Simulation summary

Crystal, Case, Functional, Remark, Result
"Si(100)-(2×1), with one F on each dimer atom", "etch step (*Si)2(*SiF)SiF + H2O(g) → (*Si)2(*SiF)Si(OH) + HF(g) (H2O replacing F), 1.18 nm² cell", r²SCAN+rVV10, this method missed its lab check on barriers, "energy barrier from the adsorbed reactants to the transition state 1.14 eV; TS energy relative to isolated reactants 0.54 eV; backward activation energy E_a,b (adsorbed products as reference) 0.82 eV"
α-cristobalite SiO₂ cut along the (101) plane and hydroxylated to 4.9 Q³ Si–OH groups per nm², "etch step (*O)3TiF + H2O(g) → (*O)2TiF(OH)···*OH (H2O adding across the Ti-O back bond; Ti in place of the reacting Si atom), supercell cross-section 1.63 nm²", HSE06-D3(BJ)//r²SCAN+rVV10 with a ωB97M-V cluster correction, r2SCAN+rVV10 missed its lab check on barriers, "energy barrier from the adsorbed reactants to the transition state 0.79 eV; TS energy relative to isolated reactants 0.15 eV; E_a,rev 0.28 eV"